First-principles data

We ran RPBE//rev-vdW-DF2 on an adlayer of NO on Co/Si-terminated CoSi(100) (1.17 nm² cell) (remark: not checked against measurements; lies above a mixture of thinner and denser layers in rev-vdW-DF2) and found that its average adsorption energy per adsorbate at a coverage of 11.1 nm⁻² (negative if bound) is -0.96 eV and its average adsorption energy per adsorbate at a coverage of 11.9 nm⁻² (negative if bound) is -0.85 eV.
We ran rev-vdW-DF2 on an adlayer of NO on Si-terminated hexagonal MoSi2(10-11) (1.07 nm² cell) (remark: not checked against measurements; the surface itself rearranges) and found that its average adsorption energy per adsorbate at a coverage of 8.4 nm⁻² (negative if bound) is -1.90 eV.
When AlCl* on Mo(111) (surface cell area 1.2 nm²) is calculated with RPBE//rev-vdW-DF2 (remark: not checked against measurements), the average adsorption energy per adsorbate at a coverage of 9.2 nm⁻² (negative if bound) is -2.52 eV, the average adsorption energy per adsorbate at a coverage of 10.8 nm⁻² (negative if bound) is -2.33 eV and the average adsorption energy per adsorbate at a coverage of 11.6 nm⁻² (negative if bound) is -2.15 eV.
We ran r2SCAN+rVV10//rev-vdW-DF2 on the PF$_3$ adlayer on the Ni/Si-terminated NiSi(010) surface (b < a < c) (surface cell area 1.16 nm²) (remark: not checked against measurements) and found that its average adsorption energy per adsorbate at a coverage of 0.9 nm⁻² (negative if bound) is -1.32 eV, its average adsorption energy per adsorbate at a coverage of 1.7 nm⁻² (negative if bound) is -1.34 eV, its average adsorption energy per adsorbate at a coverage of 2.6 nm⁻² (negative if bound) is -1.36 eV, its average adsorption energy per adsorbate at a coverage of 3.5 nm⁻² (negative if bound) is -1.38 eV and its average adsorption energy per adsorbate at a coverage of 6.1 nm⁻² (negative if bound) is -1.12 eV.
We ran r2SCAN+rVV10//rev-vdW-DF2 on the NH$_3$ adlayer on the N-terminated ε-TaN(10-11) surface (surface cell area 1.12 nm²) (remark: not checked against measurements) and found that its average adsorption energy per adsorbate at a coverage of 0.9 nm⁻² (negative if bound) is -1.84 eV, its average adsorption energy per adsorbate at a coverage of 3.6 nm⁻² (negative if bound) is -1.66 eV, its average adsorption energy per adsorbate at a coverage of 4.5 nm⁻² (negative if bound) is -1.38 eV and its average adsorption energy per adsorbate at a coverage of 5.4 nm⁻² (negative if bound) is -1.19 eV.
We ran rev-vdW-DF2 on an adlayer of C6H6 on Ru(10-11) (1.59 nm² cell) (remark: not checked against measurements) and found that its average adsorption energy per adsorbate at a coverage of 0.6 nm⁻² (negative if bound) is -2.70 eV, its average adsorption energy per adsorbate at a coverage of 1.3 nm⁻² (negative if bound) is -2.63 eV, its average adsorption energy per adsorbate at a coverage of 1.9 nm⁻² (negative if bound) is -2.48 eV and its average adsorption energy per adsorbate at a coverage of 2.5 nm⁻² (negative if bound) is -2.39 eV.
When C$_2$H$_4$* on Rh(211) (surface cell area 1.07 nm²) is calculated with RPBE//rev-vdW-DF2, the average adsorption energy per adsorbate at a coverage of 6.6 nm⁻² (negative if bound) is -0.10 eV.
We ran r2SCAN+rVV10//rev-vdW-DF2 on Al-terminated Ni$_2$Al$_3$(10-11) with an adlayer of N(CH$_3$)$_3$ (surface cell area 1.21 nm²) (remark: not checked against measurements) and found that its average adsorption energy per adsorbate at a coverage of 0.8 nm⁻² (negative if bound) is -1.20 eV, its average adsorption energy per adsorbate at a coverage of 1.7 nm⁻² (negative if bound) is -1.12 eV and its average adsorption energy per adsorbate at a coverage of 2.5 nm⁻² (negative if bound) is -1.06 eV.
When the (110) facet of NiAl, Al/Ni-terminated, with adsorbed PF$_3$ (surface cell area 0.94 nm²) is calculated with r2SCAN+rVV10//rev-vdW-DF2 (remark: not checked against measurements; the surface itself rearranges; a forced packing, past saturation), the average adsorption energy per adsorbate at a coverage of 6.4 nm⁻² (negative if bound) is -0.84 eV.
We ran optB88-vdW//rev-vdW-DF2 on the (110) facet of IrAl, Al/Ir-terminated, with adsorbed CO (surface cell area 1.02 nm²) (remark: not checked against measurements) and found that its average adsorption energy per adsorbate at a coverage of 1.0 nm⁻² (negative if bound) is -2.11 eV, its average adsorption energy per adsorbate at a coverage of 3.9 nm⁻² (negative if bound) is -2.03 eV, its average adsorption energy per adsorbate at a coverage of 5.9 nm⁻² (negative if bound) is -1.95 eV, its average adsorption energy per adsorbate at a coverage of 7.8 nm⁻² (negative if bound) is -1.80 eV, its average adsorption energy per adsorbate at a coverage of 9.8 nm⁻² (negative if bound) is -1.50 eV and its average adsorption energy per adsorbate at a coverage of 11.7 nm⁻² (negative if bound) is -1.31 eV.
When the CH$_3$(ads) layer on C49-TiSi$_2$(021) (Si-term., a < c < b) (surface cell area 1.36 nm²) is calculated with rev-vdW-DF2 (remark: not checked against measurements), the average adsorption energy per adsorbate at a coverage of 0.7 nm⁻² (negative if bound) is -2.70 eV, the average adsorption energy per adsorbate at a coverage of 3.7 nm⁻² (negative if bound) is -2.55 eV, the average adsorption energy per adsorbate at a coverage of 5.2 nm⁻² (negative if bound) is -2.50 eV, the average adsorption energy per adsorbate at a coverage of 7.4 nm⁻² (negative if bound) is -2.41 eV and the average adsorption energy per adsorbate at a coverage of 8.8 nm⁻² (negative if bound) is -2.25 eV.
When an adlayer of CO on Si-terminated HfSi(210) (axes b < c < a) (1.07 nm² cell) is calculated with optB88-vdW//rev-vdW-DF2 (remark: not checked against measurements), the average adsorption energy per adsorbate at a coverage of 0.9 nm⁻² (negative if bound) is -1.39 eV, the average adsorption energy per adsorbate at a coverage of 3.7 nm⁻² (negative if bound) is -1.34 eV, the average adsorption energy per adsorbate at a coverage of 5.6 nm⁻² (negative if bound) is -1.35 eV, the average adsorption energy per adsorbate at a coverage of 7.5 nm⁻² (negative if bound) is -1.32 eV, the average adsorption energy per adsorbate at a coverage of 9.4 nm⁻² (negative if bound) is -1.21 eV and the average adsorption energy per adsorbate at a coverage of 11.2 nm⁻² (negative if bound) is -1.06 eV.
When an adlayer of NO on Si-terminated TaSi2(10-12) (1.53 nm² cell) is calculated with rev-vdW-DF2 (remark: not checked against measurements; the surface itself rearranges; at best metastable in rev-vdW-DF2), the average adsorption energy per adsorbate at a coverage of 5.2 nm⁻² (negative if bound) is -2.55 eV, the average adsorption energy per adsorbate at a coverage of 6.5 nm⁻² (negative if bound) is -2.49 eV and the average adsorption energy per adsorbate at a coverage of 9.2 nm⁻² (negative if bound) is -2.21 eV.
We ran RPBE//rev-vdW-DF2 on an adlayer of AlCl on Al/Rh-terminated RhAl(110) (1.01 nm² cell) (remark: not checked against measurements; the surface itself rearranges) and found that its average adsorption energy per adsorbate at a coverage of 9.9 nm⁻² (negative if bound) is -1.89 eV and its average adsorption energy per adsorbate at a coverage of 10.9 nm⁻² (negative if bound) is -1.65 eV.
When PF$_3$ adlayer on the Ru/Si-terminated RuSi(110) surface (CsCl structure) (surface cell area 0.97 nm²) is calculated with optB88-vdW//rev-vdW-DF2 (remark: not checked against measurements; at best metastable in rev-vdW-DF2; a forced packing, past saturation), the average adsorption energy per adsorbate at a coverage of 7.2 nm⁻² (negative if bound) is -0.30 eV.
We ran r2SCAN+rVV10//rev-vdW-DF2 on an adlayer of CO on W(110) (1.14 nm² cell) (remark: a forced packing, past saturation; lies above a mixture of thinner and denser layers in rev-vdW-DF2) and found that its average adsorption energy per adsorbate at a coverage of 15.8 nm⁻² (negative if bound) is -1.55 eV.
We ran optB88-vdW//rev-vdW-DF2 on C$_2$H$_4$* on Ir(211) (surface cell area 1.09 nm²) and found that its average adsorption energy per adsorbate at a coverage of 0.9 nm⁻² (negative if bound) is -1.94 eV, its average adsorption energy per adsorbate at a coverage of 1.8 nm⁻² (negative if bound) is -1.95 eV, its average adsorption energy per adsorbate at a coverage of 2.7 nm⁻² (negative if bound) is -1.95 eV, its average adsorption energy per adsorbate at a coverage of 3.7 nm⁻² (negative if bound) is -1.80 eV, its average adsorption energy per adsorbate at a coverage of 5.5 nm⁻² (negative if bound) is -1.48 eV and its average adsorption energy per adsorbate at a coverage of 6.4 nm⁻² (negative if bound) is -1.23 eV.
We ran r2SCAN+rVV10//rev-vdW-DF2 on an adlayer of AlF on Al-terminated γ-TiAl(110) (1.37 nm² cell) (remark: not checked against measurements; the slab's lower magnetic state isn't used) and found that its average adsorption energy per adsorbate at a coverage of 0.7 nm⁻² (negative if bound) is -2.62 eV, its average adsorption energy per adsorbate at a coverage of 2.2 nm⁻² (negative if bound) is -2.57 eV, its average adsorption energy per adsorbate at a coverage of 4.4 nm⁻² (negative if bound) is -2.62 eV, its average adsorption energy per adsorbate at a coverage of 8.8 nm⁻² (negative if bound) is -2.62 eV and its average adsorption energy per adsorbate at a coverage of 9.5 nm⁻² (negative if bound) is -2.62 eV.
When an adsorbed C$_6$H$_6$ layer on Mo–N-terminated β-phase Mo$_2$N(001) (surface cell area 1.08 nm²) is calculated with rev-vdW-DF2 (remark: not checked against measurements; at best metastable in rev-vdW-DF2; a forced packing, past saturation), the average adsorption energy per adsorbate at a coverage of 3.7 nm⁻² (negative if bound) is -0.68 eV.
When an adlayer of CH3 on Si-terminated CoSi2(111) (1.12 nm² cell) is calculated with optB88-vdW//rev-vdW-DF2 (remark: not checked against measurements), the average adsorption energy per adsorbate at a coverage of 0.9 nm⁻² (negative if bound) is -2.32 eV.
We ran r2SCAN+rVV10//rev-vdW-DF2 on an adlayer of NO on Al-terminated Al3Ta(110) (1.4 nm² cell) (remark: not checked against measurements; at best metastable in rev-vdW-DF2) and found that its average adsorption energy per adsorbate at a coverage of 2.9 nm⁻² (negative if bound) is -2.56 eV.
We ran rev-vdW-DF2 on an adlayer of CO on Co(0001) (0.85 nm² cell) (remark: not checked against measurements) and found that its average adsorption energy per adsorbate at a coverage of 1.2 nm⁻² (negative if bound) is -1.79 eV, its average adsorption energy per adsorbate at a coverage of 4.7 nm⁻² (negative if bound) is -1.83 eV, its average adsorption energy per adsorbate at a coverage of 7.1 nm⁻² (negative if bound) is -1.82 eV, its average adsorption energy per adsorbate at a coverage of 9.4 nm⁻² (negative if bound) is -1.83 eV, its average adsorption energy per adsorbate at a coverage of 10.6 nm⁻² (negative if bound) is -1.71 eV and its average adsorption energy per adsorbate at a coverage of 11.8 nm⁻² (negative if bound) is -1.65 eV.
When an adlayer of CO on Ni(111) (0.85 nm² cell) is calculated with r2SCAN+rVV10//rev-vdW-DF2 (remark: not checked against measurements; the surface itself rearranges; a forced packing, past saturation), the average adsorption energy per adsorbate at a coverage of 16.5 nm⁻² (negative if bound) is -1.25 eV.
When an adlayer of CH$_3$ on the Si termination of MnP-type RhSi(011) in the b < a < c setting (surface cell area 1.58 nm²) is calculated with RPBE//rev-vdW-DF2 (remark: not checked against measurements; the surface itself rearranges; at best metastable in rev-vdW-DF2; a forced packing, past saturation), the average adsorption energy per adsorbate at a coverage of 12.6 nm⁻² (negative if bound) is -0.71 eV.